First-principles data

According to DFT (PBEsol), the (100) surface of CaPd2GeSi (I4mm) (6.3 Å film) has a vacuum work function of 4.0 eV.

At the HSE06 hybrid DFT level, SrCaAuP (Cm) shows a mass density of 4.902 g/cc, a ⟨d_NN⟩ of 2.980 angstrom, a unit-cell edge length a of 14.95 angstrom, a cell parameter along the b axis of 4.333 angstrom, a lattice parameter c of 7.535 angstrom and a lattice angle β of the conventional cell of 99.26 °.

At the r2SCAN meta-GGA level, O substituting for N in Co3GaN (R-3m) (1 in 7) shows a unit-cell edge length a of 5.271 angstrom, a lattice parameter c of 6.456 angstrom, a doped-site bond distance d_avg, averaged over the 6 nearest neighbours of 1.896 angstrom and a relative change in volume per atom of 0.399 %.

At the r2SCAN+rVV10 level, the neutral N interstitial in Zr5Si2As (Fmmm) (32-atom supercell) shows a density of electronic states g(E) within roughly 0.4 eV on either side of the Fermi level of 0.660 states/eV per atom.